Computed values

Within r²SCAN, wurtzite-type AlN with indium substituted on 8.33% of the cation sites ((0001) film, equibiaxial strain -3%, one SQS realization, cell contents Al44In4N48) (remark: the same calculation in r2SCAN+rVV10 missed its lab check) is found to have an electromechanical coupling coefficient k_t² of 2.3 %. Within HSE06, w-Zn0.67Mg0.33O with 4.17% Al and 2.08% compensating vacancies on the cation sublattice (unstressed, disorder represented by a single Zn29Mg16Al2O48 quasirandom cell) (remark: not checked against measurements) is found to have an electromechanical coupling coefficient k_t² of 11.5 %. Within r²SCAN, magnesium- and titanium-codoped wurtzite AlN, with 16.7% and 16.7% of cation sites occupied, respectively ((0001) film, equibiaxial strain 0%, one SQS realization, cell contents Al32Mg8Ti8N48) (remark: the same calculation in r2SCAN+rVV10 missed its lab check) is found to have an electromechanical coupling coefficient k_t² of 10.9 %. beryllium- and hafnium-codoped wurtzite AlN, with 4.17% and 4.17% of cation sites occupied, respectively (unstressed, disorder represented by a single Al44Be2Hf2N48 quasirandom cell) was studied in r2SCAN+rVV10 (remark: this method missed its lab check), where its electromechanical coupling coefficient k_t² equals 8.0 %. Within LDA, wurtzite-type AlN with scandium substituted on 16.7% of the cation sites ((0001) film, equibiaxial strain +3%, one SQS realization, cell contents Al40Sc8N48) (remark: the same calculation in r2SCAN+rVV10 missed its lab check) is found to have an electromechanical coupling coefficient k_t² of 32.4 %. Within r2SCAN+rVV10, wurtzite Al0.75Sc0.25N with charge-compensating vacancies on 4.17% of cation sites and 4.17% of N sites (unstressed, disorder represented by a single Al34Sc12N46 quasirandom cell) (remark: this method missed its lab check) is found to have an electromechanical coupling coefficient k_t² of 25.6 %. boron- and yttrium-codoped wurtzite AlN, with 8.33% and 8.33% of cation sites occupied, respectively (unstressed, disorder represented by a single Al40B4Y4N48 quasirandom cell) was studied in HSE06 (remark: the same calculation in r2SCAN+rVV10 missed its lab check), where its electromechanical coupling coefficient k_t² equals 9.2 %. wurtzite AlN with B on 8.33% of the cation sites and La on 8.33% of the cation sites (stress-free, one quasi-random Al40B4La4N48 cell) was studied in LDA (remark: the same calculation in r2SCAN+rVV10 missed its lab check), where its electromechanical coupling coefficient k_t² equals 8.8 %. wurtzite-type AlN with lutetium substituted on 50% of the cation sites (unstressed, disorder represented by a single Al24Lu24N48 quasirandom cell) was studied in GGA-PBEsol (remark: the same calculation in r2SCAN+rVV10 missed its lab check), where its electromechanical coupling coefficient k_t² equals 28.5 %. Within r²SCAN, wurtzite Al0.67Sc0.33N with La on 16.7% of the cation sites ((0001) film at -3% biaxial strain, one quasi-random Al24Sc16La8N48 cell) (remark: the same calculation in r2SCAN+rVV10 missed its lab check) is found to have an electromechanical coupling coefficient k_t² of 9.4 %. Within r²SCAN, wurtzite AlN with Be on 4.17% of the cation sites and O on 4.17% of the anion sites (stress-free, one quasi-random Al46Be2N46O2 cell) (remark: the same calculation in r2SCAN+rVV10 missed its lab check) is found to have an electromechanical coupling coefficient k_t² of 6.7 %. Within HSE06, wurtzite AlN:Be (6.25% of cation sites) with compensating N vacancies (2.08% of N sites) (unstressed, disorder represented by a single Al45Be3N47 quasirandom cell) (remark: the same calculation in r2SCAN+rVV10 missed its lab check) is found to have an electromechanical coupling coefficient k_t² of 7.5 %. zinc- and silicon-codoped wurtzite GaN, with 16.7% and 16.7% of cation sites occupied, respectively (unstressed, disorder represented by a single Ga32Zn8Si8N48 quasirandom cell) was studied in r²SCAN (remark: not checked against measurements), where its electromechanical coupling coefficient k_t² equals 1.2 %. Within LDA, wurtzite-type AlN with lanthanum substituted on 33.3% of the cation sites (unstressed, disorder represented by a single Al32La16N48 quasirandom cell) (remark: the same calculation in r2SCAN+rVV10 missed its lab check) is found to have an electromechanical coupling coefficient k_t² of 4.6 %. hexagonal wurtzite AlN (under no external stress) was studied in LDA (remark: the same calculation in r2SCAN+rVV10 missed its lab check), where its electromechanical coupling coefficient k_t² equals 7.9 %. calcium- and hafnium-codoped wurtzite AlN, with 8.33% and 8.33% of cation sites occupied, respectively (unstressed, disorder represented by a single Al40Ca4Hf4N48 quasirandom cell) was studied in LDA (remark: the same calculation in r2SCAN+rVV10 missed its lab check), where its electromechanical coupling coefficient k_t² equals 11.5 %. Within r2SCAN+rVV10, magnesium- and germanium-codoped wurtzite AlN, with 25% and 25% of cation sites occupied, respectively (unstressed, disorder represented by a single Al24Mg12Ge12N48 quasirandom cell) (remark: this method missed its lab check) is found to have an electromechanical coupling coefficient k_t² of 5.5 %. lithium- and boron-codoped wurtzite ZnO, with 25% and 25% of cation sites occupied, respectively (unstressed, disorder represented by a single Zn24Li12B12O48 quasirandom cell) was studied in LDA (remark: not checked against measurements), where its electromechanical coupling coefficient k_t² equals 4.3 %. w-Al0.75Sc0.25N with 6.25% Hf and 2.08% compensating vacancies on the cation sublattice ((0001) film, equibiaxial strain +2%, one SQS realization, cell contents Al32Sc12Hf3N48) was studied in r²SCAN (remark: the same calculation in r2SCAN+rVV10 missed its lab check; functionals disagree widely), where its electromechanical coupling coefficient k_t² equals 28.3 %. wurtzite Al0.67Sc0.33N:Mg (12.5% of cation sites) with compensating N vacancies (4.17% of N sites) (unstressed, disorder represented by a single Al26Sc16Mg6N46 quasirandom cell) was studied in GGA-PBEsol (remark: the same calculation in r2SCAN+rVV10 missed its lab check), where its electromechanical coupling coefficient k_t² equals 33.7 %. Within LDA, wurtzite AlN with Zn on 16.7% of the cation sites and Ta on 8.33% of the cation sites (stress-free, one quasi-random Al36Zn8Ta4N48 cell) (remark: the same calculation in r2SCAN+rVV10 missed its lab check) is found to have an electromechanical coupling coefficient k_t² of 8.6 %. Within LDA, Se-doped wurtzite ZnO (2.08% anion substitution) (no applied stress or strain, modeled with a Zn48O47Se cell) (remark: not checked against measurements) is found to have an electromechanical coupling coefficient k_t² of 7.3 %. Ti/C co-substituted wurtzite Al0.67Sc0.33N (2.08% of cation sites Ti, 2.08% of anion sites C) (unstressed, disorder represented by a single Al31Sc16TiCN47 quasirandom cell) was studied in HSE06 (remark: the same calculation in r2SCAN+rVV10 missed its lab check), where its electromechanical coupling coefficient k_t² equals 22.6 %. lithium- and indium-codoped wurtzite ZnO, with 4.17% and 4.17% of cation sites occupied, respectively (unstressed, disorder represented by a single Zn44Li2In2O48 quasirandom cell) was studied in LDA (remark: not checked against measurements), where its electromechanical coupling coefficient k_t² equals 8.8 %.